Computed values

Task: estimate the r2SCAN+U result for monoclinic Cu1 F7 Fe1 Ra1 (space group C2).
Answer: nearest-neighbour bond length d(Cu–F) 1.84 Å, nearest-neighbour bond length d(Fe–F) 1.88 Å and nearest-neighbour bond length d(Ra–F) 2.75 Å

Q: What does r2SCAN give for triclinic Ac1 F8 H2 Hg1 (space group P-1)?
A: The nearest-neighbour bond length d(H–F) is 0.99 Å, the nearest-neighbour bond length d(Hg–F) is 2.02 Å and the nearest-neighbour bond length d(Ac–F) is 2.42 Å.

Task: estimate the r2SCAN result for tetragonal Cu4 La5 Zn1 (space group P4/mmm).
Answer: nearest-neighbour bond length d(La–Cu) 3.16 Å and nearest-neighbour bond length d(La–Zn) 3.23 Å

Task: estimate the r2SCAN result for orthorhombic Cs2 Pb1 Zn1 (space group Cmcm).
Answer: nearest-neighbour bond length d(Zn–Pb) 2.65 Å and nearest-neighbour bond length d(Cs–Zn) 3.87 Å

Q: What does r2SCAN give for tetragonal Na1 O4 Ru1 Sr1 (space group I4mm)?
A: The nearest-neighbour bond length d(Ru–O) is 1.88 Å, the nearest-neighbour bond length d(Na–O) is 2.39 Å and the nearest-neighbour bond length d(Sr–O) is 2.39 Å.

Task: estimate the r2SCAN+rVV10 result for tetragonal Ce1 Pa1 Se4 (space group P4/mmm).
Answer: nearest-neighbour bond length d(Pa–Se) 2.92 Å and nearest-neighbour bond length d(Ce–Se) 3.02 Å

Task: estimate the r2SCAN result for orthorhombic Au1 Ca1 Zn2 (space group Cmcm).
Answer: distance between nearest zinc atoms 2.59 Å, nearest-neighbour bond length d(Au–Zn) 2.70 Å and nearest-neighbour bond length d(Ca–Au) 2.94 Å

Task: estimate the r2SCAN+U result for monoclinic Ac1 Co2 O6 (space group C2/m).
Answer: nearest-neighbour bond length d(Co–O) 1.82 Å and nearest-neighbour bond length d(Ac–O) 2.50 Å

Q: What does r2SCAN+rVV10 give for hexagonal Au2 P1 Sb1 Sr2 (space group P-6m2)?
A: The nearest-neighbour bond length d(Au–P) is 2.62 Å, the nearest-neighbour bond length d(Au–Sb) is 2.62 Å and the nearest-neighbour bond length d(Sr–Au) is 3.31 Å.

Q: What does r2SCAN give for orthorhombic Ni5 Si3 Yb1 (space group Pnma)?
A: The nearest-neighbour bond length d(Ni–Si) is 2.24 Å and the nearest-neighbour bond length d(Yb–Si) is 2.87 Å.

Task: estimate the r2SCAN result for monoclinic Al5 Cu2 (space group C2/c).
Answer: nearest-neighbour bond length d(Cu–Al) 2.40 Å

Q: What does r2SCAN give for orthorhombic Fe1 Ga5 Ir6 (space group Immm)?
A: The nearest-neighbour bond length d(Ir–Ga) is 2.59 Å and the nearest-neighbour bond length d(Fe–Ir) is 2.62 Å.

Q: What does r2SCAN+rVV10 give for AlH2Cl3 (space group Cmcm)?
A: The distance between nearest hydrogen atoms is 0.75 Å and the nearest-neighbour bond length d(Al–Cl) is 2.10 Å.

Task: estimate the r2SCAN result for orthorhombic Ni1 Zn2 (space group Cmcm).
Answer: nearest-neighbour bond length d(Ni–Zn) 2.51 Å and distance between nearest zinc atoms 2.53 Å

Q: What does r2SCAN+U give for RaMoO3 (space group P4/mmm)?
A: The nearest-neighbour bond length d(Mo–O) is 2.01 Å and the nearest-neighbour bond length d(Ra–O) is 2.90 Å.

Task: estimate the r2SCAN+rVV10 result for monoclinic Hg1 I4 Na1 Rb1 (space group P21/m).
Answer: nearest-neighbour bond length d(Hg–I) 2.76 Å, nearest-neighbour bond length d(Na–I) 3.11 Å and nearest-neighbour bond length d(Rb–I) 3.56 Å